Simulation summary

[detailed balance with unit sticking on RPBE//rev-vdW-DF2] CF2CCHCCF adsorbate on the aluminum-terminated (001) face of θ-CuAl2 (remark: the same calculation in rev-vdW-DF2 missed its lab check on binding energies): log10 of the desorption rate constant in s⁻¹ (200 °C) = -15.2, log10 of the desorption rate constant in s⁻¹ (300 °C) = -9.0, log10 of the desorption rate constant in s⁻¹ (400 °C) = -4.7
[LAK on r²SCAN geometries] underdense amorphous InGaZnO4 of density 5.24 g/cm³, O atom (neighbours In at 2.01 Å (which has 4 O), In at 2.11 Å (4 O), In at 2.14 Å (6 O); 2.23 Å from the defect) at an O vacancy (charge +1; the missing O was bonded to 2 In and 1 Zn; nearest metals Zn at 1.9 Å, In at 2.3 Å, In at 2.5 Å, Ga at 3.1 Å and Ga at 3.8 Å) (remark: a learned potential made the glass; this form is never the stable one in HSE06): net s spin on the atom (in its PAW sphere) = 0.007 electrons, net p spin on the atom (in its PAW sphere) = 0.036 electrons
[scalar-relativistic PBE0] H–F pair (neutral atoms, isolated), lowest electronic state found, relative to the separate atoms (remark: not checked against measurements): interaction energy (0.6 Å apart) = 1.696 eV, interaction energy (0.7 Å apart) = -3.315 eV, interaction energy (0.8 Å apart) = -5.344 eV
[r²SCAN+rVV10] one Si atom on free-standing pristine monolayer h-BN, where it lands: calculated gap between the filled and empty levels at Γ (in a periodic sheet of 72 atoms) = 2.02 eV
[r2SCAN meta-GGA] amorphous In-Ga oxide (In:Ga = 1:1), Ga atom (bonded to 4 O; to 5 O without the defect; 2.38 Å from the defect) at interstitial H (charge +1; as a hydroxyl; nearest metals Ga at 2.4 Å, In at 2.7 Å, In at 2.8 Å, Ga at 3.1 Å and Ga at 3.3 Å) (remark: such values missed their lab check; a learned potential made the glass): quadrupole coupling C_Q of ⁷¹Ga = -15.2 MHz, field-gradient asymmetry η = 0.11
[HSE06 hybrid DFT] α-quartz silica, iron at an interstitial site, in its lowest form at each charge (remark: energies and stresses disagree on it; not checked against measurements): pressure coefficient of the transition level's height above the valence band (+2/+1) = 59 meV/GPa, pressure coefficient of the transition level's depth below the conduction band (+2/+1) = 46 meV/GPa
[r2SCAN meta-GGA] amorphous In-Ga-Zn oxide (In:Ga:Zn = 2:1:1), O atom (bonded to 3 In and 1 Zn; 2.71 Å from the defect) at interstitial H (charge -1; as H on metal; nearest metals Zn at 1.7 Å, Zn at 1.8 Å, In at 2.1 Å, In at 3.1 Å and In at 3.3 Å) (remark: such values missed their lab check; a learned potential made the glass; usually not the lowest form at this charge): quadrupole coupling C_Q of ¹⁷O = -3.04 MHz, field-gradient asymmetry η = 0.47
[PBEsol on HSE06 geometries] SiO2/Si0.75Ge0.25(001) strained to Si, O vacancy with added F (charge 0; spin moment 1 μB; 3.8 Å into the amorphous SiO2 from the interface; nearest its centre are Si at 0.6 Å, O at 1.3 Å and O at 1.4 Å) in a stack (remark: atoms' shifts narrowly missed their lab check; one small model of the interface; the alloy is an ordered stand-in): initial-state Si 2p binding-energy shift caused by the defect (one atom 3.5 Å from the defect's centre) = -0.46 eV, initial-state O 1s binding-energy shift caused by the defect (one atom 3.5 Å from the defect's centre) = 0.07 eV, initial-state O 1s binding-energy shift caused by the defect (one atom 3.7 Å from the defect's centre) = 0.10 eV, initial-state O 1s binding-energy shift caused by the defect (one atom 3.8 Å from the defect's centre) = 0.02 eV, initial-state O 1s binding-energy shift caused by the defect (one atom 3.9 Å from the defect's centre) = 0.04 eV, initial-state O 1s binding-energy shift caused by the defect (one atom 4.2 Å from the defect's centre) = -0.05 eV
[TASK] O vacancy near the interface of HfO2/SiO2 on Si(001), 2.6 Å into the amorphous SiO2 from interface 4, the lower (001) face of Si against SiO2, at a site bonded to 2 Si (remark: one site in one model; shallow levels aren't counted; includes a wider rearrangement of the stack): stable charge across the gap of Si = 0.00 e
[r²SCAN-D4//ωB97X-D3(BJ)] gaseous WCpH2, name: (cyclopentadienyl)dihydridotungsten (remark: a ground state's spin is unsure): electronic energy of the doublet relative to the quartet = 0.02 eV
[transition-state theory on r²SCAN+rVV10] otherwise bare AlAs(110), reaction C2H5* → H* + C2H4(g) (β-hydride elimination; the group's β H atom goes to a surface As atom that is bonded to its site) at two bonded surface atoms (Al-C2H5 and bare As), 1.36 nm² cell (remark: not checked against measurements; the products lie above the transition state): log10 of the rate constant of crossing the barrier in s⁻¹ (400 °C) = 3.5, log10 of the rate constant of crossing the barrier in s⁻¹ (550 °C) = 5.2, log10 of the rate constant of crossing the barrier in s⁻¹ (700 °C) = 6.4
[HSE06-D3(BJ)//r²SCAN+rVV10] otherwise hydrogen-covered GaN (0001) face with a single In atom incorporated at the closest equivalent outermost-layer site not directly bonded to the reaction center, reaction NH3(g) + CH3* → NH2* + CH4(g) (exchange with a surface group; the molecule's H atom bonds to the surface group's C atom, and the rest of the molecule stays on the surface) at a surface Ga atom, H on three top atoms in four, a neighbouring Ga bears H, 1.05 nm² cell (remark: not checked against measurements): adsorption energy before reaction (negative if bound) = -1.93 eV, reaction energy (from the separated reactants to the separated products) = -0.71 eV, reaction energy (from the separated reactants to the adsorbed products, before desorption) = -0.62 eV
[PBEsol on HSE06 geometries] diamond cubic silicon, complex formed by a substitutional tin impurity and iron at an interstitial site, charge +1, spin 3/2, about C2v symmetry, nucleus: Sn with 4 Si at 2.53 to 2.61 Å and 1 Fe at 2.76 Å, part of the defect, 2.76 Å from the atom with the most spin (remark: the isotropic part lacks core polarization): isotropic ¹¹⁹Sn hyperfine coupling a = -12.1 MHz, axial ¹¹⁹Sn hyperfine coupling b (A∥ = a + 2b) = -27.1 MHz
[LAK on r²SCAN geometries] a-In–Ga–Zn–O with cation ratio In:Ga:Zn = 3:1:2, O atom (bonded to 3 In and 1 Ga; 3.38 Å from the defect) at an O vacancy holding one H (charge -1; as H on metal; the missing O was bonded to 2 In, 1 Ga and 1 Zn; nearest metals Zn at 1.9 Å, Ga at 2.0 Å, In at 2.1 Å, In at 2.4 Å and Ga at 3.4 Å) (remark: such values missed their lab check; a learned potential made the glass; it may ionize in a larger cell; metals trap two of the electrons, and in HSE06 such forms are almost never as stable as charge +1): quadrupole coupling C_Q of ¹⁷O = -2.89 MHz
[transition-state theory on HSE06-D3(BJ)//r²SCAN+rVV10 with a CCSD(T) cluster correction] otherwise H-covered Si(110), reaction Si2H6(g) → SiH3* + SiH3* (dissociative adsorption; SiH3 goes to the Ge atom and SiH3 to the Si atom) at two bonded surface atoms (bare Si and bare Ge), 1.25 nm² cell (remark: r2SCAN+rVV10 missed its lab check on barriers): log10 of the rate of crossing the barrier in s⁻¹ (from the gas at 1 Torr, per free site, 400 °C) = -0.7, log10 of the rate of crossing the barrier in s⁻¹ (from the gas at 1 Torr, per free site, 600 °C) = -0.2, log10 of the rate of crossing the barrier in s⁻¹ (from the gas at 1 Torr, per free site, 800 °C) = 0.2, log10 of the rate of crossing the barrier in s⁻¹ (from the gas at 1 Torr, per free site, 1000 °C) = 0.4, log10 of the rate constant of crossing the barrier in s⁻¹ (from the adsorbed state, 400 °C) = 7.0, log10 of the rate constant of crossing the barrier in s⁻¹ (from the adsorbed state, 600 °C) = 8.1
[RPBE on rescaled r²SCAN geometries] cubic tungsten (Pm-3n), hydrogen at an interstitial site, most stable site, H taken from H2 gas: solution energy (without zero-point energy) = 0.65 eV, solution energy (with zero-point energy from r2SCAN) = 0.75 eV